cadmium mercury zinc selenide (CdHg<sub>2</sub>Zn<sub>2</sub>Se<sub>5</sub>) (Imm2, No. 44), (100) facet, film 4.2 angstroms in thickness | r2SCAN+rVV10 | calculated minimum direct band gap 1.643 eV
beryllium zinc sulfide (BeZnS<sub>2</sub>) (Pmc2<sub>1</sub>, No. 26), (010) facet, film 6.3 angstroms in thickness | r2SCAN+D3(BJ) | calculated minimum direct band gap 3.717 eV
Fr2HCl (R-3m), (10-10) surface, 8.2 Å film | DFT (PBEsol) | calculated minimum direct band gap 1.957 eV
BeHgZn3Te5 (Imm2) | DFT (PBEsol) | calculated minimum direct band gap 0.902 eV
yttrium tungsten nitride (YWN<sub>3</sub>) (Pmc2<sub>1</sub>, No. 26), (010) facet, film 17.7 angstroms in thickness | hybrid DFT (HSE06) | calculated minimum direct band gap 2.667 eV
calcium lead bromide (CaPb<sub>2</sub>Br<sub>6</sub>) (C2/m, No. 12), atomically thin sheet, layer number N = 1 | MS1 | calculated minimum direct band gap 3.681 eV
GeSb2Te4 (Pbam), sheet, 1 layer | DFT (r2SCAN) | calculated minimum direct band gap 1.063 eV
Cd3Hg2STe4 (P1) | hybrid DFT (HSE06) | calculated minimum direct band gap 0.712 eV
InBNP (Cm), (010) surface, 6.0 Å film | hybrid DFT (HSE06) | calculated minimum direct band gap 1.754 eV
ScGaN2 (Cm) | DFT (r2SCAN) | calculated minimum direct band gap 2.301 eV
ordered Hf<sub>0.5</sub>Ti<sub>0.5</sub>S<sub>2</sub> (P2<sub>1</sub>, No. 4) | DFT (r2SCAN) | calculated minimum direct band gap 0.903 eV
yttrium palladium arsenide (YPdAs) (Pnma, No. 62), (100) facet, film 10.4 angstroms in thickness | hybrid DFT (HSE06) | calculated minimum direct band gap 0.164 eV
strontium silver sulfide (SrAg<sub>2</sub>S<sub>2</sub>) (P-3m1, No. 164), (0001) facet, film 13.8 angstroms in thickness | DFT (r2SCAN) | calculated minimum direct band gap 1.190 eV
Cs<sub>2</sub>AsF<sub>5</sub> (I4mm, No. 107), (100) facet, film 6.6 angstroms in thickness | hybrid DFT (HSE06) | calculated minimum direct band gap 6.067 eV
titanium tin platinum selenide (TiSnPt<sub>2</sub>Se<sub>8</sub>) (Cm, No. 8), atomically thin sheet, thickness of 3 layers | HSE06+D3 | calculated minimum direct band gap 1.314 eV
yttrium molybdenum nitride (YMoN<sub>3</sub>) (P2<sub>1</sub>/m, No. 11), (010) facet, film 5.4 angstroms in thickness | HISS | calculated minimum direct band gap 2.617 eV
CuGaOS (P2<sub>1</sub>/c, No. 14), (001) facet, film 5.9 angstroms in thickness | DFT (PBEsol) | calculated minimum direct band gap 2.121 eV
GeRhTe3 (R-3) | DFT (r2SCAN) | calculated minimum direct band gap 0.898 eV
lead selenide (PbSe) (P6<sub>3</sub>/mmc, No. 194), (11-20) facet, film 8.4 angstroms in thickness | hybrid DFT (HSE06) | calculated minimum direct band gap 1.507 eV [expt.: bulk PbSe (rocksalt, Fm-3m): smallest direct gap 0.29 eV (300 K, direct)]
cristobalite-type GeO<sub>2</sub> (P4<sub>1</sub>2<sub>1</sub>2, No. 92), (101) facet, film 4.1 angstroms in thickness | hybrid DFT (HSE06) | calculated minimum direct band gap 5.558 eV [expt.: bulk GeO2 (rutile, P42/mnm): optical gap 5.35 eV (direct-allowed transition)]
calcium magnesium antimonide (CaMgSb) (I4/mmm, No. 139), (100) facet, film 4.4 angstroms in thickness | DFT (PBEsol) | calculated minimum direct band gap 0.253 eV
cesium actinium sulfide (CsAcS<sub>2</sub>) (R-3m, No. 166), (11-20) facet, film 4.4 angstroms in thickness | HSEsol | calculated minimum direct band gap 3.438 eV
CdHg<sub>4</sub>SeTe<sub>4</sub> (Imm2, No. 44) | HISS | calculated minimum direct band gap 0.424 eV
In<sub>4</sub>AlAs<sub>3</sub>Sb<sub>2</sub> (R3m, No. 160), (11-20) facet, film 6.5 angstroms in thickness | HSE12 | calculated minimum direct band gap 1.206 eV